Computed values

Formula, Space group, System, Theory, Result
Ba2Ni9B6, R-3c, -, DFT-r2SCAN, surface energy of the most stable facet and termination 0.64 J/m²; electron work function for the energetically most favorable surface orientation and termination 2.33 eV
Ge3Se5F2, I-4, -, HSE06+D3, ΔH_f -0.82 eV/atom
Ta4Ni25, #217, (100) surface, RPBE, adsorption energy of atomic hydrogen at the GGA-RPBE level -0.58 eV
Ca2La3Ge3, #193, (0001) surface, DFT-PBEsol, surface energy 0.76 J/m²